- a free-standing (211) film of 5 cation layers cut from antipolar orthorhombic (Pbca) ZrO2, indexed on a 10.1 × 5.3 × 5.1 Å cell, at +1.5% biaxial strain, bare: PBEsol on r²SCAN+rVV10 geometries (remark: not checked against measurements) surface energy per unit area (mean of both faces, relative to the equally strained crystal) 1.3 J m⁻², total energy referenced to the zero-strain bulk monoclinic phase (space group P21/c) 430.7 meV per cation, energy of the equally strained parent crystal relative to the unstrained bulk monoclinic (P21/c) phase 63.7 meV per cation, magnitude of the vacuum-level offset between the two faces 0.00 eV